## monoclinic Li4CdN2 in C2/m, no. 12, (0001) plane strained biaxially by +2.4%, remaining dimensions unchanged
GGA-PBEsol results
energy at which optical absorption first reaches 10 per micrometre: 1.977 eV
reflectance R at λ = 589 nm: 32.37 %
index of refraction at 589 nm: 3.486
index of refraction at 193 nm: 1.451
imaginary part of the refractive index at 193 nm: 1.238

## monoclinic ordered SnSe0.5Te0.5 in Cm, no. 8, lattice parameters set to Pb2SeTe values
r2SCAN+rVV10 results
energy at which optical absorption first reaches 10 per micrometre: 1.371 eV
reflectance R at λ = 589 nm: 53.47 %
index of refraction at 589 nm: 5.034
imaginary part of the refractive index at 589 nm: 2.620
index of refraction at 193 nm: 0.989
imaginary part of the refractive index at 193 nm: 1.827